ZrV<sub>3</sub>Mo<sub>2</sub>N<sub>6</sub> (P3m1), neutral vanadium vacancy (site 2 of 3), 48-atom cell, from the pure elements by r²SCAN+SOC (remark: doubtful: it includes the strain energy of another functional's geometry) => defect formation enthalpy ΔH<sub>f</sub> 3.03 eV
YPd8Cu4 (C2/m), neutral Cu vacancy, 26-atom cell, from the pure elements by DFT-HSE06 (remark: doubtful: it includes the strain energy of another functional's geometry) => defect formation enthalpy ΔH<sub>f</sub> 1.29 eV
SrPtWO<sub>6</sub> (P312), neutral O vacancy, 27-atom cell, from the pure elements by optB86b-vdW (remark: doubtful: it includes the strain energy of another functional's geometry) => defect formation enthalpy ΔH<sub>f</sub> 2.58 eV
Sc<sub>3</sub>Ni<sub>2</sub>In<sub>4</sub> (P-6), neutral Ni on the In site (11-fold site), 27-atom cell, from the pure elements by DFT (LDA) (remark: doubtful: it includes the strain energy of another functional's geometry) => defect formation enthalpy ΔH<sub>f</sub> 0.76 eV